- perovskite SrZrO3 with 1 Mg for Zr and 2 La for Sr in 8 formula units, lowest arrangement found, stress-free, space group P1, pseudocubic axes a ≤ b ≤ c: LDA (remark: the same calculation in PBEsol on the r2SCAN+rVV10 structure missed its lab check) optical permittivity along a 4.62, optical permittivity along b 4.68, optical permittivity along c 4.69
- perovskite-phase BaTiO3 with Sr occupying 4 of the Ba sites and Hf occupying 4 of the Ti sites in 8 formula units, one special quasirandom structure, stress-free, space group P1, pseudo-cubic axes ordered a ≤ b ≤ c: LDA (remark: the same calculation in PBEsol on the r2SCAN+rVV10 structure missed its lab check) optical permittivity along a 5.25, optical permittivity along b 5.23, optical permittivity along c 5.25
- rutile cell of 16 TiO2 formula units with substitution of 1 Pb for Ti and 2 F for O, most stable configuration found, cell and ions fully relaxed, C2 symmetry, ideal rutile axes (a ≤ b): LDA (remark: the same calculation in PBEsol on the r2SCAN+rVV10 structure missed its lab check; the rutile cell can't hold a distortion that may lower it; the gap is narrow, which makes responses unsure) optical permittivity along a 7.37, optical permittivity along b 7.37, optical permittivity along c 8.62
- perovskite SrHfO3 with 2 In for Hf and 1 O vacancy in 8 formula units, lowest arrangement found, stress-free, space group Pm, pseudocubic axes a ≤ b ≤ c: PBEsol (remark: the same calculation in PBEsol on the r2SCAN+rVV10 structure missed its lab check) optical permittivity along a 4.29, optical permittivity along b 4.50, optical permittivity along c 4.50
- rutile-type TiO2 with 1 substitutional La on the Ti sublattice and 1 interstitial Li per 16-formula-unit cell, most stable configuration found, cell and ions fully relaxed, P1 symmetry, ideal rutile axes (a ≤ b): PBEsol on r2SCAN+rVV10 geometries (remark: this method missed its lab check; the rutile cell is partly reconstructed; the rutile cell can't hold a distortion that may lower it) optical permittivity along a 6.58, optical permittivity along b 6.62, optical permittivity along c 7.88
- perovskite cell of 8 BaZrO3 units with 1 of its zirconium atoms replaced by cerium, unstressed R-3 structure, pseudo-cubic axes ordered a ≤ b ≤ c: LDA (remark: the same calculation in PBEsol on the r2SCAN+rVV10 structure missed its lab check) optical permittivity along a 5.02, optical permittivity along b 5.02, optical permittivity along c 5.02
- rock-salt MgO with 1 Hf on Mg sites and 1 Mg vacancy in a 16-formula-unit supercell, most favorable arrangement found, cell and ions relaxed, space group I4/mmm, referred to pseudo-cubic axes a ≤ b ≤ c: PBEsol on r2SCAN+rVV10 geometries (remark: this method missed its lab check) optical permittivity along a 3.30, optical permittivity along b 3.30, optical permittivity along c 3.29
- perovskite cell of 8 SrZrO3 units with 1 of its strontium atoms replaced by cadmium, unstressed, Pm symmetry, axes ordered a ≤ b ≤ c (pseudocubic): LDA (remark: the same calculation in PBEsol on the r2SCAN+rVV10 structure missed its lab check) optical permittivity along a 4.73, optical permittivity along b 4.83, optical permittivity along c 4.73
- KNbO3 perovskite, Amm2 phase, (110) film biaxially strained by -2%, pseudocubic setting with a ≤ b: PBEsol (remark: the same calculation in PBEsol on the r2SCAN+rVV10 structure missed its lab check) optical permittivity along a 5.41, optical permittivity along b 5.41, optical permittivity along c 5.99
- perovskite-phase BaZrO3 with Ta occupying 1 of the Zr sites and N occupying 1 of the O sites in 8 formula units, most favorable arrangement found, cell and ions relaxed, space group P4, referred to pseudo-cubic axes a ≤ b ≤ c: PBEsol on r2SCAN+rVV10 geometries (remark: this method missed its lab check; its symmetry isn't settled) optical permittivity along a 5.07, optical permittivity along b 5.07, optical permittivity along c 5.24